First-principles data

r2SCAN+rVV10 gives an unsupported (011) nanosheet comprising 8 cationic layers of orthorhombic Pca21-Hf0.5Zr0.5O2 (polar axis c, Hf and Zr in alternate planes, with 1 × (O replaced by N on the positive face and H⁺ added on the negative face) per 37 Å² cell) (remark: not checked against measurements) a cation-plane spacing d(7–8), numbered inwards from the face at the positive end of the polarisation of 1.609 Å.

r2SCAN+rVV10 predicts that an unsupported (101) nanosheet comprising 8 cationic layers of orthorhombic Pca21-HfO2 (c as the polar axis, biaxial strain of +1.5%, no adsorbates) (remark: not checked against measurements; it may have no barrier to the lower form; only metastable) has a cation-plane spacing d(7–8), numbered inwards from the face at the positive end of the polarisation of 1.536 Å.

r2SCAN+rVV10 predicts that a free-standing (001) film of 16 cation layers cut from rutile (P42/mnm) GeO2 (bare) (remark: not checked against measurements) has an interlayer spacing between cation layers 7 and 8 (numbered from the surface, averaged over both faces) of 1.422 Å and an interlayer spacing between cation layers 8 and 9 (numbered from the surface, averaged over both faces) of 1.450 Å.

r2SCAN+rVV10 gives a free-standing (011) film of 8 cation layers cut from polar orthorhombic (Pca21) ZrO2 (polar axis c, bare, faces named by its polarization as cut) (remark: not checked against measurements; the film left that phase as it relaxed, and what it became depends on the search) a cation-plane spacing d(7–8), numbered inwards from the face at the positive end of the polarisation of 1.133 Å.

r2SCAN+rVV10 predicts that a (110) slab in vacuum with 16 cation layers cleaved from bulk rock-salt ZnO (space group Fm-3m) (zero adsorbate coverage) (remark: not checked against measurements) has an interlayer spacing between cation layers 7 and 8 (numbered from the surface, averaged over both faces) of 1.502 Å and an interlayer spacing between cation layers 8 and 9 (numbered from the surface, averaged over both faces) of 1.509 Å.

r2SCAN+rVV10 predicts that the 8-cation-layer CeO2(110) slab (fluorite, Fm-3m) in vacuum (H2O uptake: 1 per 42 Å² per face) (remark: not checked against measurements; sensitive to the arrangement of H) has a distance between cation planes 7 and 8, counting from the side with the higher vacuum potential of 1.809 Å.